Computed values

formula	symmetry	case	method	remark	result
CaAl2O4 (monocalcium aluminate)	P21/m, #11	-	a photodiode's simulation (drift-diffusion, with HSE06's gap and AMSET on r²SCAN's bands)	for evenly absorbed light, since the calculation absorbs none	photodetector bandwidth 2.42 GHz; saturation current density J_sat 671.5 A/cm²
Mg2ZnO3	P-3m1, #164	-	a photodiode's simulation (drift-diffusion, with HSE06's gap and AMSET on r²SCAN's bands)	-	photodetector bandwidth 16.28 GHz; η × f_3dB 16.28 GHz; saturation current density J_sat 2748.2 A/cm²; QE at 193 nm 100 %
kesterite Ag2ZnSnTe4	-	wavelength: 840, thickness: 500, diameter: 5, bias: 0, gap: HSE06, bands: semilocal, electron mobility: 2000, hole mobility: 100	a photodiode's simulation (drift-diffusion from r²SCAN+rVV10 and HSE06, with an input set by hand)	with an input set by hand	photodetector bandwidth 53.33 GHz; QE at 840 nm 97 %; η × f_3dB 51.94 GHz; saturation current density J_sat 4567.5 A/cm²
rhombohedral C60 polymer (carbon)	R-3m, #166	-	a photodiode's simulation (drift-diffusion, with HSE06's gap and carriers and r²SCAN+rVV10's spectrum)	-	photodetector bandwidth 34.30 GHz; η × f_3dB 0.066 GHz; saturation current density J_sat 7772.1 A/cm²; QE at 850 nm 0.00 %
ZnGa2TeSe3	P2/m, #10	wavelength: 980, thickness: 1500, diameter: 30, bias: 3, gap: HSE06, bands: semilocal	a photodiode's simulation (drift-diffusion, with HSE06's gap and AMSET on r²SCAN's bands)	-	photodetector bandwidth 2.74 GHz; QE at 980 nm 28 %; η × f_3dB 0.76 GHz; saturation current density J_sat 625.4 A/cm²
Cd2Ge3O8	C2/m	-	a photodiode's simulation (drift-diffusion, with HSE06's gap and AMSET on r²SCAN's bands)	for evenly absorbed light, since the calculation absorbs none	photodetector bandwidth 0.94 GHz; saturation current density J_sat 203.4 A/cm²
anticotunnite cesium selenide	-	-	a photodiode's simulation (drift-diffusion, with HSE06's gap and AMSET on r²SCAN's bands)	for evenly absorbed light, since the calculation absorbs none	photodetector bandwidth 0.08 GHz; saturation current density J_sat 11.5 A/cm²
orthorhombic InS	Pnnm	-	a photodiode's simulation (drift-diffusion, with HSE06's gap and AMSET on r²SCAN's bands)	-	photodetector bandwidth 25.86 GHz; η × f_3dB 25.854 GHz; saturation current density J_sat 4550.8 A/cm²; QE at 405 nm 100 %
scheelite-type AgTcO4	I41/a	-	a photodiode's simulation (drift-diffusion, with HSE06's gap and AMSET on r²SCAN's bands)	-	photodetector bandwidth 0.15 GHz; η × f_3dB 0.13 GHz; saturation current density J_sat 29.2 A/cm²; QE at 355 nm 85 %
BaLaCuTe3	Pnma, #62	-	a photodiode's simulation (drift-diffusion, with HSE06's gap and AMSET on r²SCAN's bands)	-	photodetector bandwidth 1.03 GHz; η × f_3dB 1.03 GHz; saturation current density J_sat 57.4 A/cm²; QE at 355 nm 100 %
calcium metagermanate wollastonite	-	-	a photodiode's simulation (drift-diffusion, with HSE06's gap and AMSET on r²SCAN's bands)	-	photodetector bandwidth 3.87 GHz; η × f_3dB 3.87 GHz; saturation current density J_sat 251.5 A/cm²; QE at 193 nm 100 %
BaAgBiSe3	P21/m, #11	-	a photodiode's simulation (drift-diffusion, with HSE06's gap and AMSET on r²SCAN's bands)	-	photodetector bandwidth 1.06 GHz; η × f_3dB 1.06 GHz; saturation current density J_sat 130.4 A/cm²; QE at 355 nm 100 %
LaPtBr	P213, #198	wavelength: 530, thickness: 600, diameter: 10, bias: 0.5, gap: HSE06, bands: semilocal	a photodiode's simulation (drift-diffusion, with HSE06's gap and AMSET on r²SCAN's bands)	for evenly absorbed light, since the calculation absorbs none	photodetector bandwidth 1.17 GHz; saturation current density J_sat 667.9 A/cm²
Bi2MgO5	Pbca, #61	-	a photodiode's simulation (drift-diffusion, with HSE06's gap and AMSET on r²SCAN's bands)	-	photodetector bandwidth 2.83 GHz; η × f_3dB 2.83 GHz; saturation current density J_sat 264.1 A/cm²; QE at 355 nm 100 %
InSbS3	Pnma, #62	-	a photodiode's simulation (drift-diffusion, with HSE06's gap and AMSET on r²SCAN's bands)	-	photodetector bandwidth 10.71 GHz; η × f_3dB 10.67 GHz; saturation current density J_sat 4318.9 A/cm²; QE at 405 nm 100 %
β-gallium selenide	P63/mmc, #194	-	a photodiode's simulation (drift-diffusion, with HSE06's gap and AMSET on r²SCAN's bands)	-	photodetector bandwidth 30.79 GHz; η × f_3dB 17.10 GHz; saturation current density J_sat 6378.6 A/cm²